Simulation summary

Compound & Method & Size of the barrier's strain [%] \\
\hline
cation-first AlGaP$_2$-on-SiGe heterojunction at a strain of −2% & GGA-PBEsol & 0.194 \\
Al2AsSb on GaIn3As4 at +0% strain, cation first & GGA-PBEsol & 1.08 \\
Ga3InP3As on GaAs at −0.4% strain, cation first & GGA-PBEsol & 0.619 \\
cation-first InP-on-In$_2$PAs heterojunction at a strain of +1.5% & GGA-PBEsol & 3.30 \\
AlSb on Ge5Sn3 at +0.3% strain, anion first & GGA-PBEsol & 2.28 \\
cation-first MgCdSe$_2$-on-In$_4$PAs$_3$ heterojunction at a strain of +1% & GGA-PBEsol & 1.42 \\
cation-first GaInAs$_2$-on-GaAs heterojunction at a strain of −0.4% & GGA-PBEsol & 4.02 \\
cation-first GaIn$_3$As$_2$Sb$_2$-on-InAs heterojunction at a strain of +0.8% & GGA-PBEsol & 1.02 \\